Cu₂TlGaS₄ (copper thallium gallium sulfide) (space group I4̄) | MACE-MPA-0 (machine-learned potential) | formation energy per atom -0.4 eV per atom
Ti-Nb-Al compound TiNbAl (space group P6₃/mmc) | HSEsol | volume 16 Å³ per atom
La₂In₃Ge (lanthanum indium germanide) (space group Pmm2) | PET-MAD-S 1.6 (machine-learned potential) (remark: without LO-TO splitting) | ω_max(Γ) 199 1/cm
CuPd2Sn (space group Fm-3m) | PBEsol+D3(BJ)-ATM | lowest zone-centre optic mode frequency (negative when imaginary) 137.5 1/cm
ordered Hg₀.₄Zn₀.₆S₀.₂Se₀.₈ (space group R3m) | vdW-DF-C09 | formation energy per atom -0.5 eV per atom
Co-Rh-Al compound Co₂RhAl (space group P4/mmm) | PBEsol+DMFT | largest long-lived d-shell local moment in the paramagnetic state 0.976 Bohr magnetons | instantaneous d-shell moment (maximum over sites) 1.657 Bohr magnetons | mass enhancement m*/m 2.612
In3BP3Sb (space group Amm2) | RS-DDH | computed lowest direct bandgap 0.757 eV
AgBr₃ (silver bromide) (space group R3̄m) | GGA-PBEsol (remark: without LO-TO splitting) | ω_max(Γ) 178 1/cm
SrPbBr2Cl2 (space group P-4m2) | MS1 | electron effective mass 0.56 m₀
MgMnP (magnesium manganese phosphide) (space group P4/nmm) | HSE06 hybrid DFT | average DOS within approximately ±0.2 eV of the Fermi level 0.099 states/eV per atom | spin polarization near EF -96.48 % | maximum atom-resolved spin moment 3.959 Bohr magnetons
Ca₃SnSe₄ (calcium tin selenide) (space group P4/mmm), under an applied pressure of 0.5 GPa | r2SCAN+D3(BJ) | computed lowest direct bandgap 0.489 eV
Ti-Zr-Zn compound TiZr₄Zn₃ (space group P4/mmm) | GGA-PBEsol (remark: without LO-TO splitting) | ω_max(Γ) 250 1/cm